Computed values

Compound, Symmetry, Case, Theory, Remark, Result
AlH2(ads) → AlH(ads) + H(ads) on Ni2Al3(10-11), -, -, non-spin-polarized r2SCAN+rVV10//rev-vdW-DF2, the same calculation in rev-vdW-DF2 missed its lab check; these minima needn't be the lowest, forward reaction barrier relative to the local minimum directly before the TS 0.260 eV; reverse barrier from the local minimum just after the transition state 0.232 eV
bare AlN(10-10) surface, -, "F atom (bonded to 2 Al of the surface) of reacted F2 (split into 2 × F (on Al)), coverage 1.08 per nm²", r2SCAN ΔSCF on r2SCAN+rVV10 geometries, not checked against measurements; other products may be lower, F 1s binding energy shift relative to F bonded to F in gas-phase F2 -5.04 eV; fluorine 1s binding energy shift excluding final-state relaxation (measured from F bonded to one neighbouring F in F2 vapour) -2.54 eV; final-state part of ΔBE(F 1s) vs. F bonded to F in F2(g) -2.50 eV
"O vacancy near the interface of a HfO2 and SiO2 bilayer on Si(001), HfO2 outermost", -, "2.3 Å into the amorphous SiO2 from interface 3, the second interface of SiO2 with HfO2, at a site bonded to 2 Si, Fermi level at the VBM of Si, against O2 molecules", HISS, one site in one model; includes a wider rearrangement of the stack; not converged with the cell's size; not checked against measurements, E_form(q = +2) 5.68 eV
Ga on Hf's site near the interface of amorphous HfO2 on amorphous InGa3Zn2O8, -, "2.6 Å into the amorphous HfO2 from interface 2, at a site bonded to 6 O, Fermi level at the VBM of amorphous InGa3Zn2O8, against α-Ga and hcp Hf", HISS, one site in one model; a hybrid's energy for a metal is a doubtful reference; not checked against measurements, E_form(q = -1) 8.45 eV
monoclinic ZrO2, P21/c, "Hf–F complex (Hf_Zr–F_O), charge 0, spin 1/2, on the O site with 3 Zr at a mean 2.09 Å, about C1 symmetry, nucleus: O with 4 Zr at 2.16 to 2.26 Å, 4.0 Å from the atom with the most spin", r2SCAN on HSE06 geometries, -, e²qQ/h for ¹⁷O -0.53 MHz; local spin population from Voronoi analysis 0.026 electrons
SiC, F-43m, "Si interstitial at the C-core 90° Shockley partial dislocation, Burgers vector 1/6⟨112⟩, line along ⟨110⟩, glide plane (111), core structure: glide set, with the double-period reconstruction, one defect per 12.3 Å of line", r2SCAN, an electronic state is unsure, "distance of the lowest-energy site from the dislocation core centre, charge state +1 0.7 Å; ΔV/V (Voronoi) of its most favorable site in the clean core (q = +1) -0.5 %"
C replacing O near the interface of an amorphous HfO2 layer on amorphous InGaZnO4, -, 3.1 Å into the amorphous InGaZnO4 from interface 1, HISS, one site in one model; a metastable level in HSE06; the glass itself may hold the carrier; includes a wider rearrangement of the stack; the same calculation in HSE06 missed its lab check, +1/0 trap level above the valence band edge of amorphous InGaZnO4 2.84 eV; -1/-2 trap level above the valence band edge of amorphous InGaZnO4 3.19 eV
α-quartz SiO2(0001) surface with a coverage of 9.7 F per nm², -, "etch step (*O)SiF3 + Cl2(g) → *OCl + SiClF3(g) (Cl2 breaking the last Si-O back bond; once the site has reacted with 1 HF), 1.44 nm² cell", ωB97M-V//r2SCAN+rVV10, not checked against measurements, "binding energy of the reactant on the surface before reaction (negative if bound) -0.23 eV; ΔE_rxn (separated reactants → separated products) 1.51 eV; energy change from the separated reactants to the products as adsorbed, desorption not included 1.29 eV; product desorption energy 0.23 eV"
amorphous In-Zn oxide (In:Zn = 1:3), -, "Zn atom (bonded to 4 O; 3.55 Å from the defect) (the lower in shift of 2 such) at interstitial H (charge -1; as H on metal; nearest metals Zn at 1.6 Å, In at 1.9 Å, Zn at 2.7 Å, Zn at 3.0 Å and Zn at 3.1 Å)", r2SCAN, "not checked against measurements; a learned potential made the glass; usually not the lowest form at this charge; without the cell's charged background, about 0.2 eV higher per unit of positive charge; with the core hole its sign may differ", "Zn 1s binding energy shift without final-state effects, relative to the Zn average in the defect-free film -0.07 eV; initial-state zinc 1s core-electron binding energy minus that of the same atom without the defect 0.25 eV"
Mo(110) (clean), -, "band of the antisymmetric C-H stretch of CH3 bonded to Ga and Mo (one mode per cell) at the reacting site after the step GaMe3 → GaMe2* + Me*, 1.1 nm² cell", r2SCAN+rVV10, such values missed their lab check in r2SCAN+rVV10; the product may have lower forms, harmonic frequency 3102 cm-1; anharmonic frequency (Morse estimate) 2971 cm-1; harmonic frequency ω of the deuterated analog (D for H) 2299 cm-1
alpha-Al2O3, R-3c, "Mn substituting for Al, net spin 3 μB at charge +1 and 4 μB at charge 0", HSE06, such values missed their lab check, "energy released on relaxing charge state +1 from the equilibrium geometry of charge state 0 to its own 1.39 eV; HR factor, q = +1, starting at the q = 0 geometry 19; 1D effective phonon energy ħΩ, charge +1, +1/0 CCD 66 meV; energy released on relaxing charge state 0 from the equilibrium geometry of charge state +1 to its own 1.53 eV; HR factor, q = 0, starting at the q = +1 geometry 21; 1D effective phonon energy ħΩ, charge 0, +1/0 CCD 65 meV"
gaseous Al(hfac)Cl2, -, hfac: hexafluoroacetylacetonate, ωB97X-D3(BJ), -, total dipole moment 3.91 D
gaseous ZnMe(NC4H8), -, name: methyl(pyrrolidino)zinc, G0W0@ωB97X-D3(BJ)//ωB97X-D3(BJ), not checked against measurements, "binding energy of occupied level 20, counted from the highest, with levels of like energy grouped 22.8 eV; binding energy of occupied level 21, counted from the highest, with levels of like energy grouped 23.4 eV; binding energy of occupied level 22, counted from the highest, with levels of like energy grouped 27.4 eV"
substitutional Hf at the Zr site 4.3 Å below the Si-terminated ZrSi2(021) surface, -, axes c < a < b, r2SCAN+rVV10 on rescaled rev-vdW-DF2 geometries, the same calculation in rev-vdW-DF2 missed its lab check on pure metals, "E_sub (Hf replacing Zr, solid Hf and Zr as references) 0.28 eV; impurity segregation energy, E(this site) − E(same site type 4.6 Å deep) 0.01 eV"
ferroelectric LiTaO3, -, Re substituting for Ta, r2SCAN with HSE06 band edges, "spin-orbit coupling matters here, and is left out; less sure for a partly filled d or f shell; the host's gap is unsure", E(+2/+1) - E_VBM 2.92 eV; E_CBM - E(+2/+1) 2.52 eV
"In-Ga-Zn oxide (amorphous, 1:1:4 metal atomic ratio)", -, "O atom (neighbours Zn at 1.93 Å (which has 3 O), Zn at 2.04 Å (4 O), Zn at 2.06 Å (5 O), In at 2.09 Å (5 O); 2.81 Å from the defect) at an O vacancy with one H 2.3 Å away (charge 0; as H on metal; the missing O was bonded to 1 In and 3 Zn; the metals nearest to the vacant site are Zn at 1.7 Å, Zn at 1.8 Å, Zn at 1.8 Å, In at 2.3 Å and Ga at 3.6 Å)", LAK on r2SCAN geometries, not checked against measurements; a learned potential made the glass; it may ionize in a larger cell; this form is never the stable one in HSE06, contact hyperfine parameter for O-17 -41.3 MHz; principal value of A(¹⁷O) with the smallest magnitude -31.0 MHz; intermediate-magnitude principal value of the ¹⁷O hyperfine tensor -31.4 MHz; principal ¹⁷O HFCC (largest in magnitude) -61.6 MHz
monoclinic HfO2, P21/c, "interstitial Fe, net spin 3 μB at charge +1 and 2 μB at charge 0", r2SCAN, such values missed their lab check, energy released on relaxing charge state +1 from the equilibrium geometry of charge state 0 to its own 0.88 eV; energy released on relaxing charge state 0 from the equilibrium geometry of charge state +1 to its own 1.04 eV
dicobalt hexacarbonyl tert-butylacetylene adsorbed on a free monolayer of WS2, -, "coverage 0.72 per nm², intact", r2SCAN+rVV10, -, shortest nonbonded H···S distance between adsorbate H and surface S 2.61 Å; largest-magnitude change in Co-C bond length on adsorption (signed) -0.012 Å; largest change in Co–Co bond distance upon adsorption 0.012 Å
step H2O* → OH* + H* on COD-precovered Ru(0001) (1.3 COD/nm²), -, "1.59 nm² cell, cod: 1,5-cyclooctadiene", r2SCAN+rVV10//rev-vdW-DF2, the same calculation in rev-vdW-DF2 missed its lab check on clean surfaces' barriers, activation energy (E_a) relative to the adsorbed reactant state 0.71 eV; activation energy of the reverse reaction from the separately adsorbed products 1.29 eV
Si–C bond cleavage by HF in the low-k organosilicate cluster model Si(OH)3-CH3 in aqueous solution, -, "1 further explicit water, etchant at 1 mol/L, associative path", PBE0-D3(BJ)/SMD//B3LYP-D4, this method missed its lab check, "ΔG_RC relative to isolated reactants (T = 25 °C) 15.7 kJ/mol; Gibbs free energy change at 25 °C from the separated reactants to transition state 1 (Si-F bond-forming step) 170.8 kJ/mol; G_rel of the intermediate (adduct, 25 °C, separated reactants as reference) 149.3 kJ/mol; ΔG‡(TS2) with respect to the separated reactants for Si–C scission with H transfer at 25 °C 160.4 kJ/mol; Gibbs energy ΔG of the post-reactive complex relative to the reactants at infinite separation (25 °C) -85.2 kJ/mol"
reaction Al(CH3)* → Al* + CH3* on Al/Rh-terminated RhAl(110) precovered with 4.0 Cl per nm², -, 1.01 nm² cell, r2SCAN+rVV10//rev-vdW-DF2, "the same calculation in rev-vdW-DF2 missed its lab check on clean surfaces' barriers; the barrier may be too high, as the path starts above the reactants' lowest state", "activation energy (E_a) relative to the adsorbed reactant state 1.98 eV; change in apparent activation energy relative to the clean surface, both measured from the gas phase 0.64 eV"
amorphous oxide of Ga and Zn in the atomic ratio 2:1, -, "O atom (neighbours Ga at 1.84 Å (which has 4 O), Zn at 1.95 Å (4 O), Ga at 1.96 Å (5 O)), defect-free, quenched sample 8, 1 eV broadening, energy scale calibrated to ZnO's measured peak", LAK with a full core hole on r2SCAN geometries, not checked against measurements; a learned potential made the glass, "absolute height of the 1st of 2 peaks in the oxygen K-edge absorption spectrum 1.10 Mb; σ_peak (O K-edge, 2nd of 2 peaks) 0.72 Mb"
amorphous oxide of In and Ga in the atomic ratio 3:1, -, "In atom (bonded to 5 O and 1 H; to 5 O without the defect; 1.96 Å from the defect) at an O vacancy holding one H (charge +1; as H on metal; the missing O was bonded to 3 In and 1 Ga; nearest metals Ga at 2.0 Å, In at 2.1 Å, In at 2.2 Å, In at 2.4 Å and In at 3.6 Å)", LAK on r2SCAN geometries, "such values missed their lab check, which had only other elements; a learned potential made the glass; the sign means little, as η is near 1", QCC C_Q for In-115 214 MHz
PdAl, P213, vacancy–O complex (V_Al–O_i), RPBE, "not checked against measurements; a lower pair with a displaced host atom isn't counted; only metastable, as the same atoms are lower as a pair", "E_f − E_f,min for O sites, Pd-rich limit bounded by zero native defect formation energy 0.52 eV; E_f − E_f,min for O sites, Al-rich limit bounded by zero native defect formation energy 2.84 eV; formation energy relative to the most stable O site, at the midpoint of the chemical potential range 1.39 eV"